Calculated properties

With DFT (r2SCAN), we obtain for YNi2P2 in I4/mmm, tetragonal a bare plasma frequency ωpl of 4.18 eV, a Fermi velocity vF (rms) of 5.45 ×10⁵ m/s, a product of electrical resistivity ρ and carrier mean free path λ of 15.9 ×10⁻¹⁶ Ω m², a smallest intraband plasma frequency of 3.99 eV, a plasma frequency along the direction where it is highest of 4.52 eV and a figure of merit ρλ along the optimal transport axis of 13.3 ×10⁻¹⁶ Ω m².